{"compound": "Cr4AlGeC2", "space_group": "P-6m2", "method": "HSE06", "density of states within about 0.2 eV of the Fermi energy [states/eV per atom]": 0.459}
{"compound": "Mg2GaGe", "space_group": "P21/m", "system": "(010) surface plane, 7.9 Å film", "method": "HSE06", "remark": "doubtful: it includes the strain energy of another functional's geometry", "γ_surf [J/m2]": 0.83}
{"compound": "V-phase Sc2AlSi2", "system": "neutral interstitial B atom, 30-atom cell, from the pure elements", "method": "r2SCAN+rVV10", "ΔE_f [eV]": 0.98}
{"compound": "Mg6Sn5Bi", "space_group": "C2/m", "system": "neutral Mg vacancy defect (next to 2 Bi, 4 Mg and 6 Sn), 24-atom cell", "method": "HSE06", "density of states within about 0.4 eV of the Fermi energy [states/eV per atom]": 0.355}
{"compound": "TiIr2Al8", "space_group": "Immm", "system": "Au-on-Ir substitution, 1 in 6", "method": "PBEsol", "ΔE_sub [eV]": 1.21}
{"compound": "RbAuS2O8", "space_group": "P-1", "method": "DD-RSH-CAM", "calculated widest DOS gap near the Fermi level E_F [eV]": 6.217, "calculated occupied-unoccupied gap [eV]": 6.217}
{"compound": "Sc2InGa2N5", "space_group": "C2/m", "system": "(010) surface plane, 9.0 Å film", "method": "HSE06", "ionization potential (IP) [eV]": 4.72}
{"compound": "Nb4AlC2As", "space_group": "P-6m2", "system": "(11-20) surface, 4.8 Å film", "method": "SevenNet-0 (machine-learned potential)", "γ_surf [J/m2]": 2.03}
{"compound": "Zr4Fe2Pt2Sb3As", "space_group": "C2", "method": "MACE-MPA-0 (machine-learned potential)", "volume per atom [Å3/atom]": 19.7}
{"compound": "Ta2Sn3Se10", "space_group": "P-1", "method": "BEEF-vdW", "density of states within about 0.4 eV of the Fermi energy [states/eV per atom]": 0.265}
{"compound": "Al2WO6", "space_group": "P-31m", "method": "PBEsol", "bulk modulus [GPa]": 257}
{"compound": "GdAg2", "space_group": "I4/mmm", "method": "PBEsol", "cell parameter a [Å]": 3.693, "c-axis lattice parameter [Å]": 9.232, "density ρ [g/cc]": 9.838, "mean NN distance [Å]": 2.987, "shortest nearest-neighbor distance [Å]": 2.972, "expt.": "a = 3.728, c = 9.296 Å (MoSi2 type, X-ray diffraction)"}
{"compound": "Fe5Ge", "space_group": "P-3m1", "system": "neutral Fe vacancy defect (next to 11 Fe and 3 Ge), 36-atom cell", "method": "r2SCAN", "avg. 1NN radial relaxation around the defect (+ outward, − inward) [Å]": -0.032, "largest atomic shift in the host crystal [Å]": 0.143}
{"compound": "CaMgIn", "space_group": "P4/nmm", "system": "Zn substituting for Mg, 1 in 16", "method": "LDA", "density of states within about 0.4 eV of the Fermi energy [states/eV per atom]": 0.522}
{"compound": "HfTi2SnS8", "space_group": "P3m1", "system": "neutral interstitial O atom, 36-atom cell, from the pure elements", "method": "rVV10", "ΔE_f [eV]": -1.03}
{"compound": "LaBi2Sb2", "space_group": "Cmcm", "system": "(001) surface plane, 4.7 Å film", "method": "r2SCAN", "density of states within about 0.2 eV of the Fermi energy [states/eV per atom]": 0.361}
{"compound": "calcium metatantalate", "space_group": "C2/m", "method": "MACE-MPA-0+D3(BJ) (machine-learned potential)", "lowest Γ-point phonon frequency excluding acoustic modes (imaginary reported as negative) [cm^-1]": 106.6}
{"compound": "NaPd3Si2", "space_group": "Imm2", "method": "r2SCAN+SOC", "density of states within about 0.4 eV of the Fermi energy [states/eV per atom]": 0.226}
{"compound": "NiCu3Al", "space_group": "R3m", "method": "EAM (force field)", "remark": "without LO-TO splitting", "ω_max(Γ) [cm^-1]": 272}
{"compound": "Sc4Pt3Ag", "space_group": "R-3m", "system": "Ta-on-Sc substitution (8-fold site), 1 in 16", "method": "r2SCAN", "density of states within about 0.4 eV of the Fermi energy [states/eV per atom]": 0.651}
{"compound": "Ta3V3O13", "space_group": "Cm", "method": "HSE06", "calculated widest DOS gap near the Fermi level E_F [eV]": 1.955, "calculated occupied-unoccupied gap [eV]": 1.955, "highest spin magnetic moment among all atomic sites [μB]": 1.599}
{"compound": "Ti2VSi6", "space_group": "C222", "system": "(001) surface plane, 6.5 Å film", "method": "PBEsol", "γ_surf [J/m2]": 2.11}
{"compound": "TlCdF2Br", "space_group": "P4mm", "system": "ultrathin sheet, 1 layer", "method": "LDA", "remark": "doubtful", "electron affinity [eV]": 2.33}
{"compound": "MgAg3Zn3", "system": "thin film exposing the (0001) face, about 9 Å thick (on the ordered crystal's own axes), with Au for the outermost Ag", "method": "PBEsol", "calculated bandgap energy [eV]": 0.00}
{"compound": "PbSnSSe", "space_group": "P21/m", "system": "neutral interstitial Pb, 32-atom cell", "method": "r2SCAN", "largest atomic shift in the host crystal [Å]": 1.481}
{"compound": "BaAlGaO4", "space_group": "P63", "method": "r2SCAN", "volume per atom [Å3/atom]": 15.4}
{"compound": "Sc2MnS4", "space_group": "Fd-3m", "system": "neutral Sc-on-Mn antisite, 28-atom cell, from the pure elements", "method": "PBEsol", "remark": "not the ground state", "ΔE_f [eV]": -2.40}
{"compound": "MnGaGe", "space_group": "P4/nmm", "system": "Re-on-Mn substitution, 1 in 8", "method": "r2SCAN", "cell parameter a [Å]": 3.961, "c-axis lattice parameter [Å]": 5.910, "avg. dopant–NN distance (12 neighbors) [Å]": 2.705, "ΔV_atom/V_atom [%]": -3.455}
{"compound": "CoNi3Cu4", "space_group": "R3m", "system": "(11-20) surface plane, 3.7 Å film", "method": "PBEsol", "remark": "doubtful", "density of states within about 0.2 eV of the Fermi energy [states/eV per atom]": 1.092, "spin polarization near the Fermi level [%]": -67.17}
{"compound": "Bi2S3O12", "space_group": "C2/c", "system": "Zn-on-Bi substitution, 1 in 4", "method": "HSE06", "cell parameter a [Å]": 17.67, "lattice parameter b [Å]": 6.824, "c-axis lattice parameter [Å]": 8.880, "avg. dopant–NN distance (9 neighbors) [Å]": 2.616, "ΔV_atom/V_atom [%]": 0.593}
{"compound": "TaAl", "space_group": "P63/mmc", "method": "PBEsol", "formation energy [eV per atom]": -0.18, "expt.": "TaAl (phase not stated): formation enthalpy = -19.2 kcal/mol (298 K)"}
{"compound": "CoPtSe4", "space_group": "P2/m", "method": "r2SCAN+rVV10", "mean interlayer spacing ⟨d⟩ [Å]": 5.011}